First-principles data

| formula | space group | method | E_f [eV atom⁻¹] |
|---|---|---|---|
| KBiSTe | Cm | LDA | -0.71 |